crystal & space group & system & theory & result & observed \\
\hline
Pt$_2$Ga$_3$(10-10) slab & P6$_3$/mmc & - & PBEsol & surface energy 1.01 J/m2 & - \\
CuHg$_2$AlTe$_4$ & I-42m & temperature: 300 & Boltzmann equation in PET-MAD, on a structure that the potential relaxed and DFT didn't & mean lattice thermal conductivity at 300 K by the Boltzmann equation in a learned potential 1.69 W/(m K); lattice thermal conductivity in its best direction at 300 K by the Boltzmann equation in a learned potential 1.91 W/(m K); lattice thermal conductivity in its worst direction at 300 K by the Boltzmann equation in a learned potential 1.25 W/(m K); ratio of the best direction's lattice thermal conductivity to the worst's at 300 K by the Boltzmann equation in a learned potential 1.53; mean lattice thermal conductivity with one isotope of each element at 300 K by the Boltzmann equation in a learned potential 1.70 W/(m K); mean width of the phonons, as a share of their frequency, at 300 K by the Boltzmann equation in a learned potential 3.64 % & - \\
Bi$_2$O$_3$ & C2/c & - & r²SCAN+rVV10 & density 8.97 g/cm³; energy above competing phases 24 meV/atom; cohesive energy 4.05 eV/atom & Bi2O3 (P21/c): cohesive energy 3.61 eV per atom (heats of formation); Bi2O3 (bismite, P21/c): density 9 g/cm³ \\
Cs2Te2S & Pnma & - & HSEsol & theoretical least direct gap 1.80 eV; density 4.73 g/cm³; energy above competing phases 20 meV/atom & - \\